Simulation summary

h-boron nitride, (Vac_N + Mg_B) complex, at the measured lattice, charge -1, spin 1/2, about Cs symmetry, nucleus: Mg with 3 N at 1.91 to 2.34 Å, part of the defect, 2.36 Å from the atom with the most spin by r2SCAN on HSE06 geometries (remark: the isotropic part lacks core polarization) => isotropic HFCC of magnesium-25 -26.8 MHz, b(²⁵Mg) = (A∥ − a)/2 -1.79 MHz
wurtzite zinc oxide, (Mg_Zn + Ag_Zn) complex, charge +1, spin 1, about C1 symmetry, nucleus: Mg with 4 O at 1.93 to 1.96 Å, part of the defect, 3.35 Å from the atom with the most spin by PBEsol on HSE06 geometries (remark: the isotropic part lacks core polarization) => isotropic HFCC of magnesium-25 0.33 MHz, b(²⁵Mg) = (A∥ − a)/2 -0.07 MHz